Computed values

Compound; Symmetry; Functional; Result
Al2NP; R3m; HSE06+D3(BJ); calculated VBM–CBM gap 0.3 eV
F6 Li1 N1 Rb2; Fm-3m; LDA; electron band mass 1.78 m_e